## rhombohedral AgInS2 in R-3m
r2SCAN results
ΔH_f: -0.5 eV per atom

## monoclinic CrMnV2O8 in C2/m
PBE results
ΔH_f: -2.2 eV per atom

## rhombohedral LaYSc2O6 in R32
PBE results
remark: doubtful: it includes the strain energy of another functional's geometry
ΔH_f: -3.5 eV per atom

## trigonal Pt5S7Se3 in P3m1, P3m1 order with 20% unlike pairs
rev-vdW-DF2 results
ΔH_f: -0.4 eV per atom